r2SCAN gives Sc2InS4 [C2/m, monoclinic] an E_form of -1.7 eV atom⁻¹.
HSE06 gives La3Sb3N [C2/m, monoclinic] a computed electronic band gap of 0.0 eV.
HSE06 predicts that Ni2Te3O8 [C2/c, monoclinic] has a highest Γ-point phonon frequency without LO–TO splitting (HSE06) of 776 cm⁻¹.
r2SCAN+rVV10 gives the (30-1) surface of Cd2Zn2TeSe3 [C2] a surface energy γ of 0.5 J/m^2.
r2SCAN predicts that a (10-11)-oriented surface of GdCo3ZnB [P6/mmm, hexagonal] has a surface energy γ of 1.9 J/m^2.
r2SCAN+rVV10 predicts that Ti4NiBi2 [I4/mcm, tetragonal] has a bulk modulus B of 93 GPa.
r2SCAN predicts that a (131)-oriented surface of TaNb2C3 [C2/m, monoclinic] has a surface energy γ of 1.6 J/m^2.
r2SCAN predicts that TiNb4C4 [C2/m, monoclinic] (spin-orbit: if heavy) has a line resistivity at 8 nm linewidth and 300 K (square cross-section, r2SCAN with any spin-orbit coupling correction) of 38.9 μΩ·cm.
r2SCAN+rVV10 gives LaHf2F11 [Ibam, orthorhombic] an E_form of -4.2 eV atom⁻¹.
r2SCAN, from the optical spectrum gives Zr5Bi [Cmmm, orthorhombic] a Drude plasma frequency of 2.96 eV.
r2SCAN predicts that Ti2Cr2C3 [R-3m, rhombohedral] (no spin) has a mass per unit volume of 5.61 g/cc, a cohesive energy Ec of 6.06 eV atom⁻¹ and a total density of states (TDOS) at EF of 0.692 per eV per atom.
PBEsol predicts that HfGeS3 [Pnma, orthorhombic] (carriers: electrons, per-atom: 0.05) has a superconducting transition temperature at a doping of 0.05 electrons per atom of 1.2 K, a superconducting transition temperature from anisotropic theory with 0.05 added electrons per atom of 1.7 K, an e-ph coupling parameter at an excess electron concentration of 0.05 per atom of 0.52 and a logarithmic average phonon frequency ω_log at a doping of 0.05 electrons per atom of 9.3 meV.
HSE06 predicts that InSiS3 [P-31m] has a computed electronic band gap of 2.2 eV.
r2SCAN+rVV10 predicts that the (201) surface of Hg3In4S [Cmmm] has a surface energy γ of 0.5 J/m^2.
r2SCAN predicts that NbNiGe2 [P4/nmm] has a modulus of rigidity of 101 GPa and a modulus of elasticity in tension of 251 GPa.
r2SCAN predicts that Ru3Si [Fm-3m, cubic] has a max. atomic moment of 1.68 μ_B, a magnetization of 0.67 T, a magnitude of the spin polarization at the Fermi level of 30 % and an energetic preference for ferromagnetism over the lowest-lying alternative ordering of 80 meV per magnetic atom.
r2SCAN predicts that a (021)-oriented surface of Cs2IrOCl5 [Cmcm, orthorhombic] has an ionization potential (IP) of 5.8 eV.
r2SCAN with independent particles and HSE06's gap, at long wavelengths gives In8SiO14 [Pmc2_1, orthorhombic] a long-wavelength birefringence in the independent-particle approximation of 0.006 and an independent-particle refractive index in the long-wavelength limit of 1.88.
r2SCAN+rVV10 predicts that BaB2Se6 [Cmce, orthorhombic] has an E_form of -0.7 eV atom⁻¹.
Boltzmann equation in r2SCAN, with W's mass set to 127.6 predicts that Lu2WO6 [P4_2/mnm, tetragonal] (temperature: 300, mass of: W, mass: 127.6) has a relative coherence contribution to the lattice thermal conductivity at 300 K (BTE, r2SCAN, one element's mass changed) of 4.12 %, a four-phonon scattering fraction for heat-carrying modes at 300 K from the Boltzmann transport equation with r2SCAN and an altered atomic mass for one element of 8.6 %, a mean free path above which phonons carry half of the heat at 300 K (Boltzmann transport equation, r²SCAN, altered mass for one element) of 47.6 nm, a r2SCAN phonon thermal conductivity in the a direction at 300 K from Boltzmann transport theory with one element's mass artificially altered of 10.20 W/mK, a κL along b at 300 K (r2SCAN, phonon BTE, modified mass for one element) of 10.20 W/mK and a lattice thermal conductivity along the c axis at 300 K (BTE, r2SCAN, one element's mass modified) of 11.08 W/mK.
r2SCAN predicts that In4SbS8 [Cm] has a volume per atom of 28 Å3/atom.
r2SCAN+rVV10 gives BaSrSm4O8 [Pmc2_1, orthorhombic] a mass per unit volume of 7.15 g/cc and an E_compound − E_competing phases of 4 meV per atom.
isotropic Eliashberg theory in r2SCAN predicts that YSc2S3 [P-3m1] has a superconducting critical temperature Tc from the isotropic Eliashberg equations of 6.6 K.
r2SCAN+rVV10 gives Ag2CdGeTe3Se [Cm, monoclinic] a magnetic moment per atom of 0.0 Bohr magnetons per atom.